Computed values

Mo/Si-terminated tetragonal MoSi2(110) surface with an adsorbed (CH3)3CN layer, surface cell area 1.61 nm²; rev-vdW-DF2; work function (0.6 per nm²) 4.03 eV; mean Bader charge per adsorbate (0.6 per nm²) -1.39 e; work function (1.2 per nm²) 3.70 eV; mean Bader charge per adsorbate (1.2 per nm²) -1.39 e; work function (1.9 per nm²) 3.44 eV; mean Bader charge per adsorbate (1.9 per nm²) -1.40 e
silanol-terminated SiO2(101) in the α-cristobalite structure, αOH = 4.9 OH/nm² (single silanols only), reaction O-InMe2* + NH3 → O-InMe(NH2)* + CH4 (co-reactant's ligand exchange; following O-H* + InMe3 → O-InMe2* + CH4; the grafted In is bonded to one O and one OH of the surface), 1.63 nm² surface cell; transition-state theory on ωB97M-V//r2SCAN+rVV10 with a CCSD(T) cluster correction (remark: r2SCAN+rVV10 missed its lab check on barriers); log10 of the rate constant of crossing the barrier in s⁻¹ (from the adsorbed state, 400 °C) 2.6
alpha-Al2O3 (R-3c), F on O's site next to a vacancy of Al, charge -1, spin 1/2, about C1 symmetry, nucleus: Al with 6 O at 1.75 to 2.08 Å, 1.94 Å from the atom with the most spin; DD-PBE0 on HSE06 geometries (remark: the isotropic part lacks core polarization); isotropic ²⁷Al hyperfine coupling a -15.4 MHz; axial ²⁷Al hyperfine coupling b (A∥ = a + 2b) 1.33 MHz
amorphous mixed oxide of indium, gallium and zinc in the atomic proportions 1:1:2, Zn atom (bonded to 4 O at 1.95 to 2.06 Å), sample 4, generated by quenching, no defect introduced; HSE06 on r2SCAN geometries (remark: such values missed their lab check; a learned potential made the glass); quadrupole coupling C_Q of ⁶⁷Zn -13.1 MHz
the gas-phase dissociation TaCl5(CO) → TaCl5 + CO; B2GP-PLYP-D3(BJ)//ωB97X-D3(BJ) (remark: not checked against measurements); bond dissociation energy at 0 K 0.45 eV
an isolated pair of neutral Si and Pt atoms, lowest electronic state found, head-on collision, by centre-of-mass energy; scalar-relativistic LDA (remark: not checked against measurements); distance of closest approach (at 1000 eV) 0.573 Å; distance of closest approach (at 3000 eV) 0.4015 Å
the reaction TiHCl3* → TiCl3* + H* on Al-terminated Al3Ti(110); r2SCAN+rVV10//rev-vdW-DF2 (remark: the same calculation in rev-vdW-DF2 missed its lab check; may include the slab's own magnetism); activation barrier from the adsorbed reactant 0.73 eV
NiSi (No. 62), suspended (001)-oriented film, 1.67 nm in thickness,, 24-atomic-layer slab, Si-terminated on both sides, unrelaxed spacing of 0.59 Å to the subsurface Ni layer; r²SCAN (remark: this method missed its lab check on elements' work functions); work function 4.53 eV
Si(111)–Si3N4 interface, Si atom (bonded to 4 N at 1.72 to 1.79 Å; 1.3 Å into the amorphous Si3N4 from the interface) in a stack; PBEsol ΔSCF on HSE06 geometries (remark: atoms' shifts narrowly missed their lab check; one small model of the interface; the frozen core made Si's shifts 12% too large in test molecules; includes this model's interface dipole); core-level Si 2p binding-energy shift (relative to the mean line inside the Si) 2.34 eV; initial-state part of the Si 2p shift (relative to the mean line inside the Si) 1.36 eV; final-state (screening) part of the Si 2p shift (relative to the mean line inside the Si) 0.98 eV
CH3I on MnP-type RhSi(011), Si-terminated, in the b < a < c axis setting; rev-vdW-DF2 (remark: this method missed its lab check); adsorption energy (negative if bound) -0.68 eV; formation energy (against CH4(g), HI(g) and H2(g)) -0.02 eV
ZrO2 (polar orthorhombic, Pca2_1) with Ca on 3.12% of cation sites and O-site vacancies of which 1.56% of O sites are compensating and 1.56% uncompensated, fully relaxed, one Zr31CaO62 special quasirandom structure (SQS), single-domain, x_1 along the long axis and x_3 along P, with P referenced to fluorite; HSE06 (remark: not checked against measurements); elastic constant C44 83 GPa; elastic constant C55 73 GPa; elastic constant C66 107 GPa
Al3Nb (No. 139), (110) face, outer planes as cut: Al2/AlNb/Al2/AlNb at depths of 0.0/1.4/2.7/4.1 Å, axes: 3.8 × 3.8 × 8.6 Å; RPBE//rev-vdW-DF2 (remark: not checked against measurements); work function 3.84 eV